Calculated properties

When NbAuAl(11-20) (P-6m2, #187) (6.6 Å thick) is calculated with HSE12s, the computed band gap is 0.0 eV.
When FeIr2Al4 (P4/mmm, #123) is calculated with LDA, the computed band gap is 0.0 eV.